Computed values

Cd5Ga2Sb2S5 (Imm2)
functional: r2SCAN+rVV10
crystal density: 5.06 g/cm^3
energy above the convex hull of competing phases: 39 meV per atom
atomization energy per atom: 2.99 eV per atom

K4Pr2Se3S4 (#3)
functional: r2SCAN+rVV10 with independent particles and HSE06's gap, where absorption reaches 1 per μm
remark: by direct transitions alone, 0.28 eV above the indirect gap
absorption onset (α = 1 μm⁻¹): 1.93 eV

Li2HfV6N9 (P6322)
functional: r²SCAN
K0: 259 GPa

La3AsO3 (#12), temperature: 300
functional: Boltzmann equation in PET-MAD, on a structure that the potential relaxed and DFT didn't
direction-averaged lattice thermal conductivity at 300 K from the phonon BTE with a machine-learning interatomic potential: 3.90 W/m-K
κL along the highest-κL direction (BTE, MLIP, 300 K): 6.13 W/m-K
lowest principal lattice thermal conductivity (LTC) at 300 K from a phonon BTE calculation with a machine learning potential (MLP): 2.37 W/m-K
κL anisotropy (max/min) at 300 K from the phonon BTE with an ML potential: 2.58
MLIP-BTE average κ_lat at 300 K with no isotope scattering: 3.90 W/m-K
avg. phonon linewidth/frequency (300 K, BTE, ML potential): 2.21 %

Cd2ZnAs6 (#22), temperature: 900, bands: hse06, carriers: holes, doping: 19
functional: AMSET without the carriers' screening of phonons (r2SCAN's bands fitted to HSE06's, with spin-orbit coupling)
AMSET-predicted Seebeck coefficient α at nh = 10¹⁹ cm⁻³ and T = 900 K: 504 uV/K
p-type PF_max (AMSET, 900 K): 27.0 μW/(cm K²)
AMSET best-axis power factor S²σ at optimal hole doping at 900 K: 33.3 μW/(cm K²)
p-type power factor anisotropy at 900 K (AMSET, best-axis peak over worst-axis value at the same doping): 1.6
ZT_max (p-type, T = 900 K, κph assumed): 1.45

Hf3C2 (P-3m1), (0001) surface
functional: r2SCAN+D4
surface energy per unit area: 1.89 J m-2

MgPtO3 (#148), temperature: 300
functional: r²SCAN
r2SCAN-BTE phonon thermal conductivity at 300 K, maximised over all directions: 24.83 W/m-K
κL (avg., isotopically pure, 300 K, r2SCAN-BTE): 21.37 W/m-K
relative weight of four-phonon processes in the scattering of heat-conducting phonons at 300 K (r2SCAN Boltzmann transport): 4.2 %
Λ at κ_cum/κL = 0.5 (r2SCAN phonon BTE, 300 K): 74.1 nm
lattice thermal conductivity κa at 300 K from r2SCAN BTE calculations: 24.83 W/m-K
κ_lat,b (300 K, BTE, r2SCAN): 24.83 W/m-K

titanyl nitrate (TiO(NO3)2) (#36)
functional: r2SCAN+rVV10
shear modulus: 9 GPa
Young's modulus of elasticity: 25 GPa